[PBEsol] InAl₃GaSb₅ in Cm: heat of formation = -0.10 eV/atom
[r²SCAN+D3(BJ)] Cu₃Al₂InSe₆ in C2: heat of formation = -0.55 eV/atom
[r2SCAN] Ga₅AlAs₄Sb₂ in Pmm2: heat of formation = -0.37 eV/atom
[vdW-DF-cx] OsAl2B2 in P4/mbm (remark: doubtful: it includes the strain energy of another functional's geometry): heat of formation = -0.25 eV/atom
[PBEsol] Rh3CoRu4 in P2/m: heat of formation = 0.09 eV/atom
[HSE06] MgPbSSe in P6̄m2: heat of formation = -0.94 eV/atom
[r2SCAN] cesium manganese tribromide in P6₃/mmc (remark: not the ground state): heat of formation = -1.74 eV/atom
[HSE06] Ca2ZrSnN4 in P2/m (remark: doubtful: it includes the strain energy of another functional's geometry): heat of formation = -1.00 eV/atom
[SevenNet-0 (machine-learned potential)] Hf4Cu4Sn2Si2As3P in Fmm2: heat of formation = -0.46 eV/atom
[HSE06] gadolinium nickelate in R3̄c: heat of formation = -2.30 eV/atom
[r2SCAN] NbVP8 in C2: heat of formation = -0.40 eV/atom
[PBEsol+SOC] Ta₂PtPd₄ in C2/m: heat of formation = -0.53 eV/atom
[r2SCAN] U₂O₂Te in I4/mmm (remark: doubtful: it includes the strain energy of another functional's geometry): heat of formation = -2.65 eV/atom
[r²SCAN+D3(BJ)] AuSb2F12 in P-1: heat of formation = -2.15 eV/atom
[PBEsol] rubidium hexafluorobismuthate in R3̄: heat of formation = -2.22 eV/atom
[PET-OMat-S (machine-learned potential)] Co₈Al₃Si₅ in P1: heat of formation = -0.59 eV/atom